Calculated properties

monoclinic Zr2AlGe (P21/m) by r²SCAN → D_calc 6.08 g/cm3, energy above the convex hull of competing phases 23 meV per atom, E_coh per atom 5.47 eV atom⁻¹, electronic density of states at the Fermi level N(EF) 0.44 per eV per atom
monoclinic Hf2Ti2N3 (C2/m) by r²SCAN → D_calc 9.79 g/cm3, energy above the convex hull of competing phases 0 meV per atom, E_coh per atom 6.98 eV atom⁻¹, electronic density of states at the Fermi level N(EF) 0.42 per eV per atom
hexagonal CeNiAl (P-62m) by r²SCAN → D_calc 6.84 g/cm3, energy above the convex hull of competing phases -31 meV per atom, E_coh per atom 4.62 eV atom⁻¹, electronic density of states at the Fermi level N(EF) 0.64 per eV per atom
monoclinic Hf6C5 (C2/m) by r²SCAN → D_calc 12.51 g/cm3, energy above the convex hull of competing phases -14 meV per atom, E_coh per atom 8.02 eV atom⁻¹, electronic density of states at the Fermi level N(EF) 0.21 per eV per atom
CuAl3As2Se2 (P-4m2) by r²SCAN → D_calc 4.22 g/cm3, energy above the convex hull of competing phases 10 meV per atom, E_coh per atom 3.86 eV atom⁻¹
cubic BaFeO3 (Pm-3m) by r²SCAN → D_calc 6.55 g/cm3, energy above the convex hull of competing phases 67 meV per atom, E_coh per atom 5.24 eV atom⁻¹, electronic density of states at the Fermi level N(EF) 0.11 per eV per atom; vs experiment: BaFeO3 (perovskite type): density = 6.303 g/cm³ (X-ray cell volume)
monoclinic Sn2O(PO4)2 (C2/m) by r²SCAN → D_calc 4.58 g/cm3, energy above the convex hull of competing phases 13 meV per atom, E_coh per atom 5.13 eV atom⁻¹
tetragonal CuIn5S8 (P-42m) by r²SCAN → D_calc 4.26 g/cm3, energy above the convex hull of competing phases 38 meV per atom, E_coh per atom 3.52 eV atom⁻¹; vs experiment: Cu0.5In2.5S4 (alloy, spinel, Fd-3m): density = 4.85 g/cm³ (X-ray density)
cubic LiYB12 (Fm-3m) by r²SCAN → D_calc 2.70 g/cm3, energy above the convex hull of competing phases 28 meV per atom, E_coh per atom 6.01 eV atom⁻¹, electronic density of states at the Fermi level N(EF) 0.04 per eV per atom
monoclinic Ag3Al4 (C2/m) by r²SCAN → D_calc 6.19 g/cm3, energy above the convex hull of competing phases 73 meV per atom, E_coh per atom 3.25 eV atom⁻¹, electronic density of states at the Fermi level N(EF) 0.35 per eV per atom
anti-CdI2-type dititanium oxide by rev-vdW-DF2 → D_calc 5.12 g/cm3, energy above the convex hull of competing phases 27 meV per atom, electronic density of states at the Fermi level N(EF) 0.34 per eV per atom; vs experiment: density = 5 g/cm³ (hexagonal, X-ray density)
hexagonal Ta2BS (P63/mmc) by r²SCAN → D_calc 11.98 g/cm3, energy above the convex hull of competing phases 20 meV per atom, E_coh per atom 7.21 eV atom⁻¹, electronic density of states at the Fermi level N(EF) 0.28 per eV per atom